Within r²SCAN+rVV10 and r²SCAN, KZnSb [P$\bar{6}$m2] (remark: signs depend on the cell's orientation) is found to have a piezoelectric constant e$_{22}$ of -0.17 C/m².

Cu$_{2}$HgSiSeS$_{3}$ [Cm] was studied in HSE06 + SOC, where its electrical conductivity per relaxation time σ/τ of the undoped material at 900 K equals 0.0013 ×10¹⁸ per Ω m s.

Within r²SCAN+rVV10, BaAu$_{2}$GeS$_{4}$ [I222] (T/K = 300) is found to have a lattice heat conductivity of 1.4 W/m-K, a κ$_{L}$ (isotopically pure) of 1.4 W/m-K, a lattice thermal conductivity including grain-boundary scattering (100 nm grains) of 1.1 W/m-K, a phonon thermal diffusivity of 0.93 mm²/s, a ρc_v of 1.54 MJ/(m³ K) and a heat-capacity-weighted phonon–phonon linewidth in per cent of frequency of 3.3.

Within HSE06 + SOC, electrons in Ca3Al3NbSi2O14 [P321] is found to have a Seebeck coefficient at 300 K and a carrier concentration of 1e+18 cm⁻³ of -720 uV/K, a Seebeck coefficient at 300 K and a carrier concentration of 1e+19 cm⁻³ of -522 uV/K, a Seebeck coefficient at 300 K and a carrier concentration of 1e+20 cm⁻³ of -324 uV/K and a Seebeck coefficient at 300 K and a carrier concentration of 1e+21 cm⁻³ of -131 uV/K.

Within r²SCAN, Zn2GaO2N [Cmc21] is found to have an index of refraction for a-polarized light of 2.150, an index of refraction for b-polarized light of 2.164 and a n (E ∥ c) of 2.191.

Sc3GaO6 [R-3] was studied in r²SCAN, where its ∂P$_{a}$/∂T at constant strain at 300 K equals 3.9 MPa/K, its thermal pressure slope ∂P$_{th}$/∂T along b at 300 K equals 3.9 MPa/K and its thermal pressure coefficient along the c axis at 300 K equals 3.5 MPa/K.

Cu2InBSe4 [I-4] was studied in r²SCAN (remark: signs depend on the cell's orientation), where its piezoelectric constant e$_{14}$ equals -0.17 C/m², its piezoelectric constant e$_{15}$ equals -0.04 C/m², its piezoelectric constant e$_{31}$ equals -0.05 C/m² and its piezoelectric constant e$_{36}$ equals -0.03 C/m².

AgSb(SO$_{4}$)$_{2}$ [R$\bar{3}$] was studied in r²SCAN (remark: has imaginary modes; without LO-TO splitting), where its highest optical phonon frequency at Γ equals 1257 cm⁻¹.

In2SnTe4 [I-4] was studied in HSE06 + SOC, where its undoped electrical conductivity over relaxation time along the a axis at 600 K equals 0.012 ×10¹⁸ per Ω m s, its undoped electrical conductivity over relaxation time along the a axis at 900 K equals 0.18 ×10¹⁸ per Ω m s, its relaxation-time-normalized electrical conductivity of the undoped crystal parallel to the c axis at 600 K equals 0.011 ×10¹⁸ per Ω m s and its relaxation-time-normalized electrical conductivity of the undoped crystal parallel to the c axis at 900 K equals 0.16 ×10¹⁸ per Ω m s.

Within HSE06 + SOC, conduction electrons in PtSnS$_{4}$ [C2/m] is found to have a peak thermoelectric power factor per relaxation time at 300 K of 30 ×10¹⁰ W/(m K² s), a peak thermoelectric power factor per relaxation time at 600 K of 63 ×10¹⁰ W/(m K² s) and a peak thermoelectric power factor per relaxation time at 900 K of 78 ×10¹⁰ W/(m K² s).

hexaindium heptasulfide [P2$_{1}$/m] (T/K = 300) was studied in r²SCAN, where its κ$_{lat}$ (a axis) equals 0.56 W/m-K, its lattice thermal conductivity along the b axis equals 1.0 W/m-K and its phonon thermal conductivity parallel to c equals 0.44 W/m-K.

Within HSE06 + SOC, positive charge carriers (holes) in RhSbP [P2$_{1}$/c] is found to have a Seebeck coefficient at 600 K and a carrier concentration of 1e+18 cm⁻³ of 599 uV/K, a Seebeck coefficient at 600 K and a carrier concentration of 1e+19 cm⁻³ of 410 uV/K, a Seebeck coefficient at 600 K and a carrier concentration of 1e+20 cm⁻³ of 231 uV/K and a Seebeck coefficient at 600 K and a carrier concentration of 1e+21 cm⁻³ of 92 uV/K.

Within r²SCAN+U, AgNiF$_{6}$ [R$\bar{3}$] is found to have a vibrational contribution to the free energy at 50 K of 51 meV atom⁻¹, a vibrational contribution to the free energy at 100 K of 49 meV atom⁻¹, a vibrational contribution to the free energy at 200 K of 38 meV atom⁻¹, a vibrational contribution to the free energy at 298 K of 17 meV atom⁻¹, a vibrational contribution to the free energy at 600 K of -84 meV atom⁻¹ and a vibrational contribution to the free energy at 1000 K of -277 meV atom⁻¹.

Within r²SCAN, ordered Mg$_{0.5}$Zn$_{0.5}$Ag [Fm$\bar{3}$m] is found to have an intraband plasma frequency Ω$_{p}$ of 8.9 eV, an rms Fermi velocity √⟨v_F²⟩ of 1.42 ×10⁶ m/s, a ħω_ln of 11 meV, a root-mean-square phonon energy ħω_2 weighted by electron–phonon coupling of 15 meV, a product λ⟨ω²⟩ of electron-phonon coupling strength and mean-square phonon energy of 69 meV² and a phonon energy at 50% of the integrated e-ph coupling strength λ of 10 meV.

AlCrGeO$_{6}$ [P4$_{2}$nm] (T/K = 600) was studied in r²SCAN+U, where its phonon frequency at which cumulative κ$_{lat}$ reaches 50% of the total equals 105 cm⁻¹ and its phonon frequency at which cumulative κ$_{lat}$ reaches 90% of the total equals 318 cm⁻¹.

Within r²SCAN, SrBiSbO$_{6}$ [P$\bar{3}$1c] is found to have a Δa/a$_{0}$ in percent at a ΔV/V$_{0}$ of 1% of 0.15 and a linear strain along c (%) per 1% increase in volume of 0.71.

ZrP$_{2}$S$_{6}$ [P4$_{2}$/m] (T/K = 300) was studied in r²SCAN, where its Λ$_{median}$ of heat-carrying phonons equals 37 nm, its median group speed of heat-conducting phonon modes equals 2.3 km/s and its median lifetime of heat-carrying phonons equals 16 ps.

Zr$_{2}$RuPtSb$_{2}$ [I$\bar{4}$2d] was studied in r²SCAN, where its largest longitudinal piezoelectric stress constant equals 0.42 C/m², its largest longitudinal piezoelectric charge coefficient equals 3.0 pC/N, its maximum shear piezoelectric coefficient d equals 6.6 pC/N, its absolute hydrostatic piezoelectric constant d$_{h}$ equals 0.0 pC/N, its piezoelectric voltage constant g$_{33}$ maximized over crystal orientation equals 14.4 mV m/N and its maximum k_t² equals 0.4 %.

Within r²SCAN+rVV10, Mg3Si4O10(OH)2 [P-1] is found to have a formation enthalpy of -2.84 eV per atom. In the lab, it shows a formation enthalpy of -5915.9 kJ/mol (298 K).

Within r²SCAN+rVV10, orthorhombic calcium bromide is found to have a specific heat capacity at constant volume c$_{V}$ (T = 298 K) of 0.361 kJ/(kg K).

In2Te5 [I4/m] was studied in HSE06, where its optical dielectric constant equals 12.0, its n equals 3.46, its double refraction equals 0.596, its sub-bandgap reflectance equals 0.305 and its electronic polarizability equals 45.3 Å³ per formula unit.

Within r²SCAN + SOC, positive charge carriers (holes) in BeSnAsP [I2$_{1}$2$_{1}$2$_{1}$] (remark: The undoped crystal's own electrons and holes change the coefficient by 10 μV/K or more up to 10¹⁸ per cm³ at 900 K, and the second set's often at heavier doping and lower temperature too. Those values hang on the gap, and on giving electrons and holes the same relaxation time. r2SCAN usually makes a gap too narrow. HSE06 gives these bands a gap of 1.33 eV) is found to have a Seebeck coefficient at 600 K and a carrier concentration of 1e+18 cm⁻³ of 521 uV/K, a Seebeck coefficient at 600 K and a carrier concentration of 1e+19 cm⁻³ of 332 uV/K, a Seebeck coefficient at 600 K and a carrier concentration of 1e+20 cm⁻³ of 178 uV/K and a Seebeck coefficient at 600 K and a carrier concentration of 1e+21 cm⁻³ of 73 uV/K.

Within r²SCAN, Zn$_{2}$Ge$_{2}$AsP$_{3}$ [C2] (T/K = 600) is found to have an intragranular κ$_{lat}$ along the a axis (grain size 100 nm) of 5.3 W/m-K, a phonon thermal conductivity in the b direction inside one 100 nm grain of 5.3 W/m-K and a lattice thermal conductivity along the c axis within a single 100 nm grain of 5.7 W/m-K.

CaMoF$_{6}$ [R$\bar{3}$] was studied in r²SCAN+U, where its shortest Mo–F distance equals 1.96 angstrom and its shortest Ca–F distance equals 2.25 angstrom.